r²SCAN+rVV10 predicts that HfO2 in the orthorhombic Pbcn structure with 6.25% Ho on the cation sublattice and 1.56% charge-compensating vacancies on the O sublattice (stress-free, one quasi-random Hf30Ho2O63 cell) (remark: not checked against measurements) has a shortest edge of the pseudocubic cell of 4.960 Å, a middle edge of the pseudocubic cell of 5.198 Å and a longest edge of the pseudocubic cell of 5.645 Å. r²SCAN+rVV10 gives HfO2, tetragonal, S.G. P42/nmc, cation sites 3.12% Ca and 3.12% Mo (stress-free, one quasi-random Hf30CaMoO64 cell) (remark: not checked against measurements) a shortest edge of the pseudocubic cell of 5.063 Å, a middle edge of the pseudocubic cell of 5.066 Å and a longest edge of the pseudocubic cell of 5.186 Å. LDA gives La,P co-doped antipolar orthorhombic Pbca Hf0.5Zr0.5O2 with 6.25% La and 6.25% P on the cation sites (stress-free, one quasi-random Hf14Zr14La2P2O64 cell) (remark: not checked against measurements) a shortest edge of the pseudocubic cell of 5.064 Å, a middle edge of the pseudocubic cell of 5.067 Å and a longest edge of the pseudocubic cell of 5.198 Å. LDA predicts that Sc,P co-doped antipolar orthorhombic Pbca Hf0.5Zr0.5O2 with 9.38% Sc and 9.38% P on the cation sites (stress-free, one quasi-random Hf13Zr13Sc3P3O64 cell) (remark: not checked against measurements) has a shortest edge of the pseudocubic cell of 4.931 Å, a middle edge of the pseudocubic cell of 5.029 Å and a longest edge of the pseudocubic cell of 5.179 Å. r²SCAN+rVV10 predicts that Lu-doped monoclinic HfO2 (P21/c) with Lu on 6.25% of cation sites and charge-compensating vacancies on 1.56% of O sites (clamped to the polar phase's (111) plane at +2% biaxial strain, in its own lowest orientation, one quasi-random Hf30Lu2O63 cell) (remark: not checked against measurements) has a shortest edge of the pseudocubic cell of 4.950 Å, a middle edge of the pseudocubic cell of 5.110 Å and a longest edge of the pseudocubic cell of 5.306 Å. PBEsol gives yttrium-doped ZrO2, antipolar orthorhombic phase (Pbca), 12.5% of cation sites doped, 3.12% of oxygen sites vacant as compensation (clamped to the polar phase's (111) plane at -2% biaxial strain, in its own lowest orientation, one quasi-random Zr28Y4O62 cell) (remark: not checked against measurements) a shortest edge of the pseudocubic cell of 5.072 Å, a middle edge of the pseudocubic cell of 5.106 Å and a longest edge of the pseudocubic cell of 5.190 Å. PBEsol gives Y,P co-doped antipolar orthorhombic Pbca HfO2 with 3.12% Y and 3.12% P on the cation sites (stress-free, one quasi-random Hf30YPO64 cell) (remark: not checked against measurements) a shortest edge of the pseudocubic cell of 4.999 Å, a middle edge of the pseudocubic cell of 5.072 Å and a longest edge of the pseudocubic cell of 5.237 Å. PBEsol gives Ca,W co-doped antipolar orthorhombic Pbca ZrO2 with 6.25% Ca and 6.25% W on the cation sites (stress-free, one quasi-random Zr28Ca2W2O64 cell) (remark: not checked against measurements) a shortest edge of the pseudocubic cell of 5.029 Å, a middle edge of the pseudocubic cell of 5.082 Å and a longest edge of the pseudocubic cell of 5.244 Å. PBEsol gives polar orthorhombic (Pca21) HfO2 with Sn on 6.25% of the cation sites (clamped to the polar phase's (111) plane at +2% biaxial strain, in its own lowest orientation, one quasi-random Hf30Sn2O64 cell) (remark: not checked against measurements) a shortest edge of the pseudocubic cell of 5.054 Å, a middle edge of the pseudocubic cell of 5.075 Å and a longest edge of the pseudocubic cell of 5.293 Å. r2SCAN gives Pca2₁ HfO2 with 3.12% Be on cation sites, compensated by vacancies on 1.56% of O sites (clamped to the polar phase's (001) plane at +2% biaxial strain, in its own lowest orientation, one quasi-random Hf31BeO63 cell) (remark: not checked against measurements) a shortest edge of the pseudocubic cell of 4.985 Å, a middle edge of the pseudocubic cell of 5.146 Å and a longest edge of the pseudocubic cell of 5.353 Å. r2SCAN gives tetragonal (P42/nmc) ZrO2:Al with Al at a cation-site fraction of 12.5% and compensating V_O at an O-site fraction of 3.12% (clamped to the polar phase's (001) plane at 0% biaxial strain, in its own lowest orientation, one quasi-random Zr28Al4O62 cell) (remark: not checked against measurements; the tetragonal cell is distorted, and is tetragonal only on average) a shortest edge of the pseudocubic cell of 5.037 Å, a middle edge of the pseudocubic cell of 5.072 Å and a longest edge of the pseudocubic cell of 5.267 Å. PBEsol predicts that monoclinic (P21/c) HfO2 with Sc on 6.25% of the cation sites and P on 6.25% of the cation sites (stress-free, one quasi-random Hf28Sc2P2O64 cell) (remark: not checked against measurements) has a shortest edge of the pseudocubic cell of 5.132 Å, a middle edge of the pseudocubic cell of 5.139 Å and a longest edge of the pseudocubic cell of 5.325 Å. r2SCAN predicts that tetragonal (P42/nmc) Hf0.25Zr0.75O2 with Y on 6.25% of the cation sites and compensating vacancies on 1.56% of the O sites (stress-free, one quasi-random Zr23Hf7Y2O63 cell) has a shortest edge of the pseudocubic cell of 5.101 Å, a middle edge of the pseudocubic cell of 5.107 Å and a longest edge of the pseudocubic cell of 5.201 Å. PBEsol predicts that antipolar orthorhombic (Pbca) Hf0.5Zr0.5O2 with Ba on 6.25% of the cation sites and Ta on 12.5% of the cation sites (stress-free, one quasi-random Hf13Zr13Ta4Ba2O64 cell) (remark: not checked against measurements) has a shortest edge of the pseudocubic cell of 5.039 Å, a middle edge of the pseudocubic cell of 5.091 Å and a longest edge of the pseudocubic cell of 5.264 Å. LDA predicts that Pca2₁ HfO2 with 6.25% Ca on cation sites, compensated by vacancies on 3.12% of O sites (clamped to the polar phase's (001) plane at +2% biaxial strain, in its own lowest orientation, one quasi-random Hf30Ca2O62 cell) (remark: not checked against measurements) has a shortest edge of the pseudocubic cell of 4.925 Å, a middle edge of the pseudocubic cell of 5.080 Å and a longest edge of the pseudocubic cell of 5.294 Å. HSE06 predicts that tetragonal (P42/nmc) Hf0.25Zr0.75O2:Mg with Mg at a cation-site fraction of 3.12% and compensating V_O at an O-site fraction of 1.56% (stress-free, one quasi-random Zr24Hf7MgO63 cell) (remark: not checked against measurements) has a shortest edge of the pseudocubic cell of 5.072 Å, a middle edge of the pseudocubic cell of 5.072 Å and a longest edge of the pseudocubic cell of 5.184 Å. HSE06 gives P21/c Hf0.5Zr0.5O2 with 12.5% of the cations replaced by Al and 6.25% by Mo (stress-free, one quasi-random Hf13Zr13Al4Mo2O64 cell) (remark: not checked against measurements) a shortest edge of the pseudocubic cell of 5.083 Å, a middle edge of the pseudocubic cell of 5.094 Å and a longest edge of the pseudocubic cell of 5.328 Å. PBEsol gives the tetragonal P42/nmc phase of Hf0.5Zr0.5O2 with selenium on 1.56% of the anion sites (stress-free, one quasi-random Hf16Zr16O63Se cell) (remark: not checked against measurements; the tetragonal cell is distorted, and is tetragonal only on average) a shortest edge of the pseudocubic cell of 5.092 Å, a middle edge of the pseudocubic cell of 5.111 Å and a longest edge of the pseudocubic cell of 5.227 Å. HSE06 predicts that P42/nmc-phase HfO2 whose cation sites are 3.12% Y and whose anion sites are 1.56% H (stress-free, one quasi-random Hf31YO63H cell) (remark: not checked against measurements; the tetragonal cell is distorted, and is tetragonal only on average) has a shortest edge of the pseudocubic cell of 5.078 Å, a middle edge of the pseudocubic cell of 5.085 Å and a longest edge of the pseudocubic cell of 5.226 Å. LDA predicts that antipolar o-ZrO2 (Pbca) with Sn substituted at 6.25% of the cation sites (clamped to the polar phase's (001) plane at -2% biaxial strain, in its own lowest orientation, one quasi-random Zr30Sn2O64 cell) (remark: not checked against measurements) has a shortest edge of the pseudocubic cell of 4.914 Å, a middle edge of the pseudocubic cell of 5.112 Å and a longest edge of the pseudocubic cell of 5.212 Å. r²SCAN+rVV10 predicts that tetragonal (P42/nmc) ZrO2 with Ba on 3.12% of the cation sites and W on 3.12% of the cation sites (stress-free, one quasi-random Zr30BaWO64 cell) (remark: not checked against measurements) has a shortest edge of the pseudocubic cell of 5.107 Å, a middle edge of the pseudocubic cell of 5.116 Å and a longest edge of the pseudocubic cell of 5.256 Å. r²SCAN+rVV10 gives gadolinium-doped ZrO2, antipolar orthorhombic phase (Pbca), 12.5% of cation sites doped, 3.12% of oxygen sites vacant as compensation (clamped to the polar phase's (111) plane at -2% biaxial strain, in its own lowest orientation, one quasi-random Zr28Gd4O62 cell) (remark: not checked against measurements) a shortest edge of the pseudocubic cell of 5.094 Å, a middle edge of the pseudocubic cell of 5.129 Å and a longest edge of the pseudocubic cell of 5.215 Å. r2SCAN predicts that tetragonal (P42/nmc) Hf0.75Zr0.25O2:La with La at a cation-site fraction of 6.25% and compensating V_O at an O-site fraction of 1.56% (stress-free, one quasi-random Hf23Zr7La2O63 cell) (remark: not checked against measurements; the tetragonal cell is distorted, and is tetragonal only on average) has a shortest edge of the pseudocubic cell of 5.120 Å, a middle edge of the pseudocubic cell of 5.122 Å and a longest edge of the pseudocubic cell of 5.216 Å.